Calculated properties

| compound | symmetry | case | theory | remark | E_form [eV] |
|---|---|---|---|---|---|
| Al2BP3 | Cm | neutral Al vacancy (site 2 of 4), 72-atom cell, from the pure elements | DFT-LDA | doubtful: it includes the strain energy of another functional's geometry | 4.0 |